compound  case  functional  remark  result
low-density non-crystalline InGaZnO4 (mass density 4.75 g/cm³)  O atom (bonded to 2 In and 1 Zn; 3.11 Å from the defect) at an O vacancy (charge 0; the missing O was bonded to 2 In and 1 Ga; nearest metals In at 1.7 Å, Ga at 1.7 Å, In at 1.8 Å, Zn at 3.4 Å and In at 3.8 Å)  DFT (r2SCAN)  such values missed their lab check; a learned potential made the glass; the sign means little, as η is near 1  quadrupole coupling C_Q of ¹⁷O 4.35 MHz; field-gradient asymmetry η 0.90
HCl/Si(100) at a coverage of 3.4 HCl per nm², starting from the clean p(2×2) buckled-dimer surface  1.18 nm² cell  HSE06//r2SCAN+rVV10  r2SCAN+rVV10 missed its lab check on level shifts  highest occupied level of the slab (relative to vacuum) -6.18 eV; lowest unoccupied level of the slab (relative to vacuum) -4.37 eV
surface reaction SiH2F2_ads → SiH2F_ads + F_ads on single-crystal Rh(211)  -  rev-vdW-DF2  this method missed its lab check; it probably has a faster way to split; only an estimate, as no saddle converged; a reactant or product has no intact minimum  energy of the transition state relative to the gas-phase reactant -1.03 eV
alpha-quartz SiO2  defect pair of a Cu interstitial and N on the O site, charge -1, spin 1/2, about C1 symmetry, nucleus: O with 2 Si at 1.60 to 1.65 Å, 3.37 Å from the atom with the most spin  hybrid DFT (HSE06)  this charge is never the stable one  net p spin on the atom (in its PAW sphere) 0.011 electrons
Ir(211): cyclo[C(C)CHCHCHCH]* → cyclo[C(C)CCHCHCH]* + H*  -  rev-vdW-DF2  this method missed its lab check  activation barrier from the adsorbed reactant 0.87 eV
w-ZnO:Mg with Mg at 50% of cation sites  (0001) film at +2% biaxial strain, one quasi-random Zn24Mg24O48 cell, lowest unconstrained path found for polarization reversal in 48 formula units  HSE06 on r2SCAN+rVV10 geometries  not checked against measurements  switching barrier 50.1 meV per formula unit
first transition state in the aqueous cleavage of the Si-N bond of Si(NH2)3-NH2 (a cluster model of silicon nitride) by H3PO4 with H3O⁺  3 further explicit waters, etchant at 1 mol/L, its parts already together, associative path; at this point: Si-O forms  ωB97M-V/SMD//B3LYP-D4  -  Si-N Wiberg bond order (bond to the leaving group) 0.52; intrinsic atomic orbital charge on the central Si 1.76 e; intrinsic atomic orbital charge on the leaving N -0.79 e; Si-O Wiberg bond order (forming bond) 0.20
CoSi2(110) slab with Co/Si termination and a CN adsorbate layer  1.21 nm² cell  rev-vdW-DF2  not checked against measurements  mean formation energy per adsorbate (0.8 per nm², against CH4(g), NH3(g) and H2(g)) 2.38 eV; mean formation energy per adsorbate (3.3 per nm², against CH4(g), NH3(g) and H2(g)) 2.46 eV; mean formation energy per adsorbate (4.9 per nm², against CH4(g), NH3(g) and H2(g)) 2.44 eV; mean formation energy per adsorbate (6.6 per nm², against CH4(g), NH3(g) and H2(g)) 2.53 eV; mean formation energy per adsorbate (8.2 per nm², against CH4(g), NH3(g) and H2(g)) 2.64 eV; mean formation energy per adsorbate (9.9 per nm², against CH4(g), NH3(g) and H2(g)) 2.79 eV
zircon (ZrSiO4)  Mg on the Zr site  r2SCAN with HSE06 band edges + a polaron self-interaction correction  a charge may not be stable; the host's gap may be too narrow; the carriers probably lie mostly on the host's atoms  transition level above valence band (-1/-2) 1.47 eV; transition level below conduction band (-1/-2) 4.98 eV
Mo-terminated A15 Mo3Al(001) / 8.2 Cl atoms per nm² / AlMo2-terminated A15 Mo3Al(001) junction  listed from the bottom up, close-packed rows parallel  LAK + Landauer transport  the same calculation in r2SCAN missed its lab check on sharp joins of pure metals; an idealized interface; a lower structure may exist  specific resistance 3.46 fΩ m²; mean electron reflection probability 66.8 %; Landauer conductance per area 0.1930 ×10¹⁵ S/m²
[Cu(S2O3)(H2O)3]⁻ anion in water  roughly seesaw, singlet, ligand bound by 1 S; ligand, in any protonation state: thiosulfate  B3LYP-D4/C-PCM with no outer waters  -  bond length from Cu to the ligand's S 2.216 Å; shortest bond length from Cu to water 2.055 Å; longest bond length from Cu to water 2.391 Å
reaction Ru(C2H5)Cp(CO)2* → Ru(cyclo[CCHCHCHCH])(C2H5)(CO)2* + H* on Ru(10-11)  -  r2SCAN+rVV10//rev-vdW-DF2  the same calculation in rev-vdW-DF2 missed its lab check  activation barrier from the adsorbed reactant 0.19 eV; energy of the transition state relative to the gas-phase reactant -3.71 eV